First-principles data

formula & space group & functional & energy of mixing ΔE$_{mix}$ (reference states: BaSrTi$_{2}$O$_{6}$ and BaSrHf$_{2}$O$_{6}$, both in space group Imm2) [meV per atom] \\
\hline
monoclinic BaSrHfTiO$_{6}$ & Cm, no. 8 & DFT-PBE & 10.02 \\